Formula; Space group; System; Theory; Density of states within about 0.4 eV of the Fermi energy [states/eV per atom]
VIr3; Pm-3m; Pt-for-vanadium substitution, 1 in 8; SOGGA; 0.719
Ir2ZnGa; Fm-3m; neutral Ir vacancy, 32-atom cell; LDA; 0.345